HSE06-D3(BJ)//r²SCAN+rVV10 run on bare α-quartz SiO2(0001), closed by siloxane bridges, etch step (*O)SiF3 + HF(g) → *OH + SiF4(g) (HF breaking the last Si-O back bond; once the site has reacted with 3 HF), 1.44 nm² cell (remark: not checked against measurements) finished: energy of adsorption before reaction (negative = favourable) = -0.21 eV, energy of the separated products relative to the separated reactants = -0.12 eV, overall reaction energy at the best site identified (reactants and products both separated) = -0.22 eV, ΔE_rxn from isolated reactants to adsorbed products (before desorption) = -0.42 eV, E_des of the gaseous product = 0.30 eV
rev-vdW-DF2//r²SCAN+rVV10 run on Ge(100)-(2×1):SH,H with one SH and one H per dimer and the SH groups aligned along one side of the row, reaction S-H* + WF6 → S-WF5* + HF (first ligand exchange), cell cross-section 1.28 nm² parallel to the surface (remark: not checked against measurements) finished: ΔE_ads before reaction (negative if bound) = -0.24 eV, overall reaction energy, from separated reactants to separated products = 0.29 eV, energy of reaction from isolated reactants to adsorbed products, before any product desorbs = 0.28 eV, desorption energy of the volatile product = 0.01 eV
HSE06-D3(BJ)//r²SCAN+rVV10 with a ωB97M-V cluster correction run on β-Si3N4(0001) with 6.0 NH2 and 6.0 NH per nm², reaction N-H* + Y(MeCp)3 → N-Y(MeCp)2* + MeCpH (first ligand exchange), 1.50 nm² cell (remark: not checked against measurements) finished: pre-reaction adsorption energy (negative = energetically favorable) = -1.20 eV, energy of the separated products relative to the separated reactants = 0.44 eV, E(adsorbed products before desorption) − E(separated reactants) = -0.15 eV, energy of desorption of the volatile reaction product = 0.60 eV